Simulation summary

* P3Rb2 (space group Fmmm): HSE calculated Eg^dir 1.37 eV